| Formula | Case | Functional | Remark | Result |
|---|---|---|---|---|
| unsupported 8-cation-layer Hf0.5Zr0.5O2 (100) slab cleaved from the tetragonal P42/nmc phase | indexed on a 3.6 × 3.6 × 5.2 Å cell, Hf and Zr in alternate planes, at -1.5% biaxial strain, bare | HSE06 on r²SCAN+rVV10 geometries | not checked against measurements; the film left that phase as it relaxed, and what it became depends on the search; the k-mesh can miss a band edge | VBM depth below the mean vacuum level of the two faces 6.54 eV; mean of the top- and bottom-surface EAs 1.55 eV; calculated bandgap (counting any surface states) 5.0 eV |
| a free-standing (101) film of 3 cation layers cut from tetragonal (P42/nmc) HfO2 | indexed on a 3.6 × 3.6 × 5.2 Å cell, in-plane lattice relaxed, with areas as cut, bare | one-shot HSE06 on r²SCAN+rVV10 orbitals and geometries | not checked against measurements; the film left that phase as it relaxed, and what it became depends on the search; the k-mesh can miss a band edge | VBM depth below the mean vacuum level of the two faces 8.37 eV; mean of the top- and bottom-surface EAs 2.35 eV; calculated bandgap (counting any surface states) 6.0 eV |
| unsupported (111) nanosheet of 8 cation layers taken from the cubic P-43m polymorph of ZrO2 | bare, held to its symmetry | one-shot HSE06 on r²SCAN+rVV10 orbitals and geometries | not checked against measurements; keeps its phase only while its symmetry is held; the k-mesh can miss a band edge | ionization energy of the surface with the higher vacuum level 7.79 eV; ionization energy of the surface with the lower vacuum level 7.71 eV; electron affinity χ on the side with the higher vacuum level 2.47 eV; electron affinity relative to the lower of the film's two vacuum levels 2.39 eV; calculated bandgap (counting any surface states) 5.3 eV |